Computed values

With RPBE//rev-vdW-DF2, we obtain for *CH$_{2}$CHCCH$_{2}$O → *CHCHCCH$_{2}$O + *H over Ru(10$\bar{1}$5) (remark: not checked against measurements) a Δ$_{r}$E for separately adsorbed species of -0.28 eV.